First-principles data

DFT (r2SCAN) predicts that Sr3AgIn3 (C2/m) has a cell volume per atom of 32.2 Å^3/atom.